Computed values

r2SCAN predicts that Ni₅RuPt₆ in Immm, no. 71 has an electric field gradient asymmetry η at the ruthenium nucleus of 0.26.
r2SCAN predicts that AgHg(SO₄)₂ in C2/m, no. 12 has an electric field gradient asymmetry η at the silver nucleus of 0.32, a Vzz(Hg) of 12.7 ×10²¹ V/m², an electric field gradient asymmetry η at the mercury nucleus of 0.23, a magnitude of e²qQ/h at the Hg site of 118 MHz and a highest-frequency Hg NQR line of 59.8 MHz.
r2SCAN gives MnIr₆In₅ in Cmmm, no. 65 an electric field gradient asymmetry η at the manganese nucleus of 0.89.
r2SCAN gives Ba₆RhAu₂ in Pnnm, no. 58 an electric field gradient asymmetry η at the rhodium nucleus of 0.08, a Vzz(Au) of 5.49 ×10²¹ V/m², an electric field gradient asymmetry η at the gold nucleus of 0.02, a magnitude of e²qQ/h at the Au site of 72.6 MHz and a highest-frequency Au NQR line of 36.3 MHz.
r2SCAN+rVV10 gives 121Sb Mössbauer spectroscopy of BiSbTe in Pnma, no. 62 an electric field gradient asymmetry η at the antimony nucleus of 0.09.
r2SCAN+rVV10 gives LiTl₂HgCl₅ in Cmc2₁, no. 36 an electric field gradient asymmetry η at the lithium nucleus of 0.37, a Vzz(Hg) of -13.5 ×10²¹ V/m² and an electric field gradient asymmetry η at the mercury nucleus of 0.70.
r2SCAN predicts that RhIrPt₂ in Pmm2, no. 25 has an electric field gradient asymmetry η at the rhodium nucleus of 0.74, a Vzz(Ir) of 2.40 ×10²¹ V/m², an electric field gradient asymmetry η at the iridium nucleus of 0.07, a magnitude of e²qQ/h at the Ir site of 47.3 MHz and a highest-frequency Ir NQR line of 23.6 MHz.
r2SCAN gives Mg₃Ag₃AuZn₂ in P6̄2m, no. 189 an electric field gradient asymmetry η at the silver nucleus of 0.06.